rev-vdW-DF2 predicts that substitutional Sc on the W site in freestanding 2H-WSe<sub>2</sub> monolayer (remark: such values missed their lab check) has a transition level below conduction band (-1/-2) of 0.06 eV.

DFT (r2SCAN) gives Cl on O's site in amorphous InGaZnO4 of low density (5.24 g/cm³) (at an O site originally bonded to Ga at 1.86 Å, Ga at 1.90 Å, Zn at 2.03 Å, Zn at 2.27 Å) (remark: a learned potential made the glass; not checked against measurements; one site in one model; one of its charges may have a lower form; the ion has left its site, so it's more like an interstitial near a neutral vacancy; it settled at another place or with other bonds; includes a lasting rearrangement of the glass; a lower form of another sort isn't counted) a transition level below conduction band (+1/-1) of -0.59 eV.